Computed values

With DFT (PBE), we obtain for the (11-20) surface of GaAlAs2 [P3m1] (8.1 Å film) a mean NN distance of 2.457 Å, an extent of the slab's atomic coordinates along the surface normal of 6.543 Å and a minimum nearest-neighbour distance of 2.427 Å.
Calculations on the (010) surface of CoNiB2 [Amm2] (5.8 Å film) with DFT (PBEsol) yield a mean NN distance of 1.903 Å, an extent of the slab's atomic coordinates along the surface normal of 4.176 Å and a minimum nearest-neighbour distance of 1.747 Å.